Computed values

| compound | symmetry | system | method | cell volume per atom [Å^3/atom] |
|---|---|---|---|---|
| Nb5Mn | P4/mmm, #123 | - | r²SCAN | 16.7 |
| Ru2Ga2Ge | P-3m1 | - | HSE | 15.4 |
| LaZnAs | Cmcm, #63 | - | PET-OMat-S (machine-learned potential) | 22.8 |
| RbCdAs | P4/nmm | - | SevenNet-0 (machine-learned potential) | 31.4 |
| LiYTe2 | P-3m1 | - | GGA-PBEsol | 27.3 |
| TaTi2Si3C6 | P3m1 | - | MS2 | 11.9 |
| Si3CN4 | Pm, #6 | - | r²SCAN | 10.6 |
| AlB4N3P2 | R3m, #160 | under biaxial strain of -2% in the (0001) plane | PET-OMAD-S (machine-learned potential) | 8.8 |
| V2Sn | I4/mmm, #139 | - | AM05 | 15.3 |
| SnHgSe2 | P63mc | - | vdW-DF2 | 36.4 |
| InAlBP3 | Cm, #8 | - | r²SCAN | 18.7 |
| CsSrCO3F | P-6m2, #187 | under biaxial strain of +0.75% in the (11-20) plane | GGA-PBEsol | 17.4 |